Calculated properties

Q: What does PBE0 give for Sr2ZnO3 [Pnma]?
A: The computed smallest direct gap is 5.025 eV.

Q: What does rVV10 give for ZrSn2S5Se [Cm]?
A: The lowest optical phonon at the zone centre (negative if imaginary) is 38.09 cm⁻¹.

Task: estimate the r2SCAN+rVV10 result for MnSnO3 [R-3] (on the lattice of MgSnO3).
Answer: computed band gap 0.62 eV

Q: What does PBEsol give for ScRhPt2 [P4/mmm] (-2% uniaxial strain parallel to [100])?
A: The density of states within about 0.2 eV of the Fermi level is 0.800 states/eV per atom, the mean Fermi velocity is 4.390 10⁵ m/s, the energy relative to the unstrained cell is 4.267 meV/atom and the uniaxial stress, positive in tension is -4.423 GPa.